First-principles data

Crystal, Symmetry, Method, Remark, Energy of mixing from SrCu2O2 and PbCu2O2 in the I41/amd structure [meV/atom]
SrPbCu₄O₄ (strontium lead copper oxide), "I4̄m2, tetragonal", HSE06, doubtful: the cell and its end members may not have kept one structure, -9.177